DFT results

## HF + CF₃COOH (T = 140 °C, p = 10000 Pa)
B3LYP-D3(BJ) saddle energies with OrbMol vibrations in Eyring rates results
remark: the pressure is the additive's, beside 1,000 Pa of HF
nitride etch rate via the additive pathway normalized to the total nitride etch rate: 1
log₁₀(nitride etch rate, nm/min): -0.10
log10 of the nitride selectivity: 8.09

## HF in the presence of O=C(O)C(Cl)(Cl)Cl at 1500 Pa and 220 °C
B3LYP-D3(BJ) saddle energies with OrbMol vibrations in Eyring rates results
remark: the pressure is the additive's, beside 1,000 Pa of HF
nitride etch rate via the additive pathway normalized to the total nitride etch rate: 0.89
log₁₀(nitride etch rate, nm/min): -2.13
log10 of the nitride selectivity: 4.22